DFT results

Q: What does r2SCAN-D4/SMD//B3LYP-D4 with 12 explicit outer waters give for [Hf(O2)(OH)4(H2O)]²⁻(aq) + H2O2(aq) ⇌ [Hf(HO2)(O2)(OH)3(H2O)]²⁻(aq) + H2O (ligand, in any protonation state: peroxide) (remark: not checked against measurements, and ωB97M-V/SMD's mean absolute error on binding constants is 1.8 log units)?
A: The decadic logarithm of Keq at 25 °C is 1.9.

Q: What does r2SCAN molecular dynamics give for one impact of a neutral 15 eV Ar atom on Si(100)-(2×1) surface with all dimers doubly occupied by Cl (one per dimer atom) (incident along the normal, aimed at a point 0.1 Å from the highest Si atom, on a line that passes 0.75 Å from Cl 1.9 Å above the top and 0.10 Å from Si at the top, slab at 0 K) (remark: one trajectory, not a mean)?
A: The final Ek(remaining atoms) at t = 505 fs is 3.61 eV, the final ΔE_pot (t = 505 fs) is 6.92 eV and the time-integrated power lost through damping to the surrounding solid at the end of the 505 fs trajectory is 4.31 eV.

Q: What does LDA on r2SCAN+rVV10 geometries give for a 180° domain wall on the (010) plane of Pca2_1 HfO2 (with the tetragonal pattern reversed and the polar layers in register, which is locally Pbca, strained across the polar axis by 0% along a and -3% along b) (remark: not checked against measurements)?
A: The domain-wall energy is -79.9 mJ/m² and the barrier for the whole domain wall to move one step, with oxygen crossing the cation plane is 197.1 mJ/m².

Q: What does ωB97M-V//ωB97X-D3(BJ) give for gaseous Au(OH) (name: hydroxogold)?
A: The O 2p contribution to the orbital from which the electron is removed in vertical ionisation is 79 %, the Au 5d contribution to the orbital from which the electron is removed in vertical ionisation is 20 % and the r_rms of the orbital vacated on vertical ionisation is 1.3 Å.

Q: What does DFT-HSE06 give for t-Hf0.5Zr0.5O2 (space group P42/nmc) with 6.25% Al on cation sites, 1.56% compensating V_O and 3.12% uncompensated V_O, each per O site (fully relaxed Hf15Zr15Al2O61 supercell, one special quasi-random structure) (remark: not checked against measurements)?
A: The calculated band gap (counting any defect levels) is 2.08 eV.

Task: estimate the r2SCAN + transition-state theory with r2SCAN vibrations result for the Ca adatom on Al2Ca(100) (C15 structure, Ca termination) (without reconstruction, thermodynamically most stable termination) (remark: this method missed its lab check on pure metals' adatoms; uses lower magnetic states in which it wasn't relaxed; this ideal face wouldn't be stable in equilibrium).
Answer: log₁₀ D_defect (cm²/s, 300 °C, slower of two orthogonal surface axes) -7.6, common logarithm of the thickness–diffusivity product δD (cm³/s) for surface mass transport at 100 °C, stoichiometric crystal, slower of two perpendicular surface directions -27.2, common logarithm of the thickness–diffusivity product δD (cm³/s) for surface mass transport at 300 °C, stoichiometric crystal, slower of two perpendicular surface directions -20.9 and common logarithm of the thickness–diffusivity product δD (cm³/s) for surface mass transport at 400 °C, stoichiometric crystal, slower of two perpendicular surface directions -19.2

Task: estimate the rev-vdW-DF2 result for the Ir(111) surface step *Ir(acac)2 + *O → *Ir(CH3C(O)CC(CH3)O)(acac) + *OH (acac: acetylacetonate) (remark: the barrier may be too low, as DFT didn't follow the whole path).
Answer: dTS(C-H), breaking bond 1.62 Å, transition-state H–O distance for the bond being formed 1.07 Å, magnitude of the imaginary frequency at the transition state in the rigid-slab approximation 194 cm-1, net atomic Bader charges summed over the adsorbate in the transition state -0.98 e and ZPE correction to Ea,fwd -0.15 eV

Task: estimate the RPBE-D3//r2SCAN+rVV10 result for GaMe3 adsorbed on amorphous Al2O3 with 7.2 F per nm² (coverage 0.90 per nm², intact) (remark: not checked against measurements; one small patch, and a learned potential made the glass; the surface is metastable, as it has a lower form; at best metastable, as a reacted form is lower in r2SCAN+rVV10; a bond of the surface opens).
Answer: E_ads (negative for stable adsorption) -0.77 eV